Computed values

formula  space group  case  experiment  functional  remark  calculated band gap [eV]
MgCdZn2Se4  Cm  (010) surface, 10.3 Å film  -  HSE06  -  2.75
Zn2Cd3SeTe2S2  Pm, No. 6  -  -  PBEsol  -  0.42
AgCu3Pd10Mo2  Amm2, No. 38  -  -  r2SCAN  -  0.00
Mn2CrCGe  I4/mcm  (100) surface, 10.4 Å film  -  r2SCAN  -  0.00
(1 0 0) NiCuSrF6 surface  C2, No. 5  film 5.4 angstroms in thickness  -  r2SCAN+rVV10  -  1.51
(1 0 1) RhMo2V3 surface  P4/mmm, No. 123  film 11.5 angstroms in thickness  -  HSE06  -  0.00
(0 1 0) BeRbCl3 surface  Cmc2_1, No. 36  film 6.9 angstroms in thickness  -  HSE06  -  6.45
ZnPbTe2  P3m1, No. 156  two-dimensional (2D) nanosheet, thickness of 2 layers  -  HISS+SOC  -  1.30
(1 0 1) Cr2B surface  I4/mcm, No. 140  film 9.8 angstroms in thickness  bulk Cr2B (tetragonal, I4/mcm): band gap = 0 eV (metallic, no gap)  HSE06  -  0.00
SnIn5Au3  Imm2, No. 44  -  -  PBEsol  -  0.00
TlInCuCl2Br2  Cmcm  -  -  PBEsol  -  0.00
(1 0 0) ZnRh2Ir surface  I4/mmm, No. 139  film 3.8 angstroms in thickness  -  optPBE-vdW  -  0.00
GaZnNb  P4/nmm, No. 129  -  -  PBEsol+DMFT  -  0.00
Pt3TeS2Se3  Cm, No. 8  two-dimensional (2D) nanosheet, thickness of 3 layers  -  HSE12  -  0.86
(0 0 1) InCu5Au6 surface  P2/m, No. 10  film 6.6 angstroms in thickness  -  r2SCAN  -  0.00
(1 1 0) Sn2Au2PdSb2 surface  C2/m, No. 12  film 7.9 angstroms in thickness  -  HSE06  -  0.00
(0 1 0) Al3Ag4 surface  Cm, No. 8  film 4.4 angstroms in thickness  -  vdW-DF-cx  -  0.00
VPt4S3Se7  Cm  sheet, 1 layer  -  rVV10  -  0.23
(1 0 0) AlCoGe surface  P4/nmm, No. 129  film 5.8 angstroms in thickness  -  LDA  -  0.00
VLaSrO4  Cmcm, No. 63  -  -  HSE06  doubtful  0.74
(0 1 0) Mo2N3 surface  Cm, No. 8  film 4.3 angstroms in thickness  -  HSE06  -  0.25
Ga8Te5Se3  Pm  -  -  HSE06+D3(BJ)  -  1.19
HfTiMnRh  -  (110) film, about 9 Å thick, with Re for the outermost Mn  -  r2SCAN  -  0.00
CoSe  R-3m  sheet, 1 layer  -  HSE06  -  0.00